Calculated properties

IrO2/Ir(100)
functional: rev-vdW-DF2
nearest-neighbour distance from adsorbate Ir to surface Ir: 2.60 Å
smallest bond length between O of the adsorbate and Ir of the surface: 1.96 Å
intramolecular Ir–O bond length of the adsorbed species: 1.87 Å